DFT results

We ran HSE06 (partly with r2SCAN force constants) + T-matrix and Boltzmann transport on a vacancy on C's site in 4H-SiC (space group P63mc) (4H polytype, quasi-cubic (k) C site, charge +2, no free-carrier scattering, averaged over directions) (remark: the same calculation in r2SCAN missed its lab check on dopants that give free carriers; the defect's scattering is probably a little low; rough, as it's largely extrapolated to long waves; from a small supercell, whose images affect the defect strongly; a lower structure may have been missed; this charge state may not be the stable one) and found that its κ_L at 300 K with 1 × 10²¹ defects/cm³ is 77.2 W/mK. We ran r2SCAN + T-matrix and Boltzmann transport on substitutional W (WC) in carbon (C) (space group Fd3̄m, cubic) (charge +1, 1 unpaired electron, no free-carrier scattering, 1e20 defects/cm³) (remark: this method missed its lab check on dopants that give free carriers; leaves out scattering by the defect's spin or reorientation; rough, as its electronic state depends on the k-points; the force constants are rough) and found that its κ_ph at 300 K for a 20 nm phonon-boundary scattering length is 57.5 W/mK, its κ_ph at 300 K for a 100 nm phonon-boundary scattering length is 138 W/mK and its κ_ph at 300 K for a 1000 nm phonon-boundary scattering length is 223 W/mK.